{"formula": "amorphous InGaZnO4 generated with a cooling rate of 270 K/ps", "case": "Zn atom (bonded to 4 O; 2.86 Å from the defect) at interstitial H (charge -1; as a hydroxyl; nearest metals Zn at 2.4 Å, Zn at 2.5 Å, Ga at 2.5 Å, Zn at 2.9 Å and Zn at 3.1 Å)", "xc": "r2SCAN meta-GGA", "remark": "such values missed their lab check; a learned potential made the glass; metals trap two of the electrons, and in HSE06 such forms are almost never as stable as charge +1", "C_Q(⁶⁷Zn) [MHz]": -23.6, "EFG asymmetry parameter η": 0.20}